According to r²SCAN+rVV10, BCl3 adsorbed on hydroxylated bixbyite Y2O3(111), with 3.1 bridging OH per nm² (coverage 0.52 per nm², intact) (remark: not checked against measurements) has a ΔE_ads (negative means binding) of -3.53 eV.

According to DFT (r2SCAN), a Ga atom (bonded to 5 O; to 4 O without the defect; 2.45 Å from the defect) at interstitial H (charge -1; as a hydroxyl; nearest metals Ga at 2.4 Å, Ga at 2.4 Å, Zn at 2.6 Å, Zn at 3.1 Å and Zn at 3.1 Å) in amorphous InGaZnO4 (remark: such values missed their lab check; a learned potential made the glass; metals trap two of the electrons, and in HSE06 such forms are almost never as stable as charge +1; includes a lasting rearrangement of the glass) has a ⁷¹Ga quadrupolar coupling constant C_Q of 21.0 MHz and an electric field gradient asymmetry parameter of 0.13.

At the r²SCAN+rVV10 level, the reaction Hf-N + H2O → Hf-OH + H-N of one molecule with one Hf-N bond in a-Hf2Si2O5N2 (at one 2.08 Å bond picked as typical, with the attacked Hf bonded to 5 O and 2 N, and the leaving N to 1 Si and 2 Hf at angles of 106° and 122° to the bond, with the molecule beside it, before it reacts) (remark: a learned potential made the glass; other bonds change too) shows a leaving-group distance d(Hf–N_lg) at the attacked Hf of 2.12 Å, a distance of the molecule's oxygen atom from the attacked hafnium atom of 3.30 Å, a distance between the O of the molecule and the transferred H of 0.99 Å and a N···H distance (leaving atom to transferred atom) of 2.08 Å.

According to DD-r²SCAN, O on C's site next to O on C's site in 4H-SiC in P63mc (in its lowest form at each charge) (remark: not checked against measurements) has a lowest of the three principal elastic dipole components, charge +2, Fermi level pinned to the VBM (positive = lattice dilation) of -15.6 eV, an intermediate principal component of the defect elastic dipole in charge state +2, Fermi energy at the valence-band maximum, positive for a defect that expands the host of -5.5 eV and a largest principal value of the elastic dipole tensor in charge state +2 with the Fermi level at the VBM (positive for lattice expansion) of 25.9 eV.

According to PBEsol ΔSCF on r²SCAN+rVV10 geometries, a C atom (bonded to 3 H and C; one of 3 alike) of intact adsorbed NEt3 on dehydrated a-SiO2 (strained, exposed Si sites, 1.4 free OH nm⁻²) (adsorbed at an areal density of 0.69/nm²) (remark: not checked against measurements; one small patch, and a learned potential made the glass; the surface is metastable, as it has a lower form) has a core-level C 1s binding-energy shift (relative to C bonded to 3 H and C in gaseous NEt3) of 0.38 eV.

According to LAK on r²SCAN geometries, an In atom (bonded to 5 O; to 6 O without the defect; 2.45 Å from the defect) at an O vacancy (charge 0; the missing O was bonded to 2 In and 1 Ga; nearest metals Ga at 1.5 Å, In at 1.8 Å, In at 2.5 Å, Ga at 3.4 Å and Zn at 3.5 Å) in non-crystalline In–Ga–Zn oxide with [In]:[Ga]:[Zn] = 3:1:2 (remark: such values missed their lab check, which had only other elements; a learned potential made the glass) has an indium-115 quadrupolar coupling C_Q of -220 MHz.

At the transition-state theory with Eckart tunneling on ωB97M-V//ωB97X-D3(BJ) level, the gas-phase reaction H2O + Si(NH2)(OSiH3)3 → NH3 + Si(OH)(OSiH3)3 (second reactant: a molecular model of an amino group on oxide; surface modeled: silicon oxynitride) (remark: not checked against measurements) shows a log10 of the per-collision reaction probability at 100 °C in the high-pressure limit of -18.5, a log10 of the per-collision reaction probability at 200 °C in the high-pressure limit of -15.9, a log10 of the per-collision reaction probability at 300 °C in the high-pressure limit of -14.2 and a log10 of the per-collision reaction probability at 400 °C in the high-pressure limit of -12.9.

At the B2GP-PLYP-D3(BJ)//ωB97X-D3(BJ) level, gaseous AlF3(PMe3) (name: trifluoro(trimethylphosphine)aluminium) (remark: not checked against measurements; the ion is at best metastable; a dipole-bound anion wouldn't show in this basis) shows an adiabatic electron affinity (anion is a weakly bound complex of fragments) of -0.37 eV.

At the r²SCAN+rVV10 level, the reaction Cl* + H* → HCl(g) (recombinative desorption) at neighbouring atoms of two dimers in one row (Ge-Cl and Ge-H) on otherwise clean Ge(001)-2x1, the first atom's dimer partner being one As atom (2.56 nm² simulation cell) (remark: not checked against measurements) shows a ΔE to the non-interacting products (reaction energy) of 2.05 eV.

According to scalar-relativistic r²SCAN, an isolated pair of neutral Na and Br atoms (lowest electronic state found, classical scattering by the repulsive part of the potential, Br striking Na at rest, by laboratory energy) (remark: not checked against measurements) has a nuclear stopping cross-section εn at an incident energy of 448 eV of 481 eV Å², a nuclear stopping cross-section εn at an incident energy of 1343 eV of 830 eV Å², a nuclear stopping cross-section εn at an incident energy of 4476 eV of 1370 eV Å² and a nuclear stopping cross-section εn at an incident energy of 13427 eV of 1860 eV Å².

At the ωB97M-V//ωB97X-D3(BJ) level, the gas-phase dissociation V(SH)⁺ → V + SH⁺ (remark: not checked against measurements; a ground state's spin is unsure) shows an energy change on dissociation at 0 K of 6.51 eV.

At the PBE0-D3(BJ)//ωB97X-D3(BJ) level, gaseous Ta(NtBu)H3 (name: (tert-butylimido)trihydridotantalum) (remark: not checked against measurements) shows a vertical ionization energy of 9.37 eV, an adiabatic ionisation energy to the rearranged cation of 7.98 eV, an EA (vertical) of 0.48 eV, an electron affinity E(optimized neutral) − E(optimized anion) of 0.73 eV and a VDE (anion) of 1.09 eV.

According to DFT (LDA), a bilayer of WSSe (Se-W-S from the bottom) on MoSe2 in AbA AbA stacking (anion positions in capital letters, lowest plane first, strained to remove the lattice mismatch) (remark: not checked against measurements) has a ΔE_tot w.r.t. AbA BcB stacking of 65.54 meV per unit cell, an interlayer distance between facing atomic planes of 3.818 Å and an electrostatic potential difference (vacuum above minus vacuum below) of -667.7 mV.

At the DFT-PBEsol level, a kink in the step along [011] on the (100) surface of Cu in Fm-3m (unreconstructed, from the vicinal (11 -2 1) surface with kinks 7.6 Å apart and terraces 9.3 Å wide, for the Cu atom with 6 neighbours within 3.03 Å) shows an outward relaxation perpendicular to the vicinal surface relative to the bulk-terminated position of -0.15 Å, a mean bond strain with respect to the bulk crystal of -2.8 % and a centre of gravity of the occupied d states referenced to the Fermi energy of -2.33 eV.

According to ωB97M-V//PBE0-D3(BJ), the gas-phase reaction Ti(NMe2)3(OEt) → TiH(NMe2)3 + MeCHO (remark: not checked against measurements) has an enthalpy change of the reaction at 298 K of 217.8 kJ/mol, a Gibbs free energy of reaction at 298 K and 1 bar of 170 kJ/mol, a Gibbs free energy of reaction at 500 K and 1 bar of 134 kJ/mol and a Gibbs free energy of reaction at 700 K and 1 bar of 97 kJ/mol.

According to HSE06-D3(BJ)//r²SCAN+rVV10, the reaction O-H* + Mo(PhEt)2 → O-Mo(PhEt)(PhEt·H)* (Mo(PhEt)2 = bis(ethylbenzene)molybdenum) on amorphous TiO2 with 4.1×10¹⁴ OH/cm² (1.46 nm² periodic slab model) (remark: r2SCAN+rVV10 missed its lab check on barriers; a lower path may exist; a spin crossing wasn't calculated; a structure isn't fully relaxed; its electronic state is in doubt; one patch of a glass that a learned potential made; the path was followed in a higher electronic state) has an ETS relative to the separated reactants of -0.05 eV.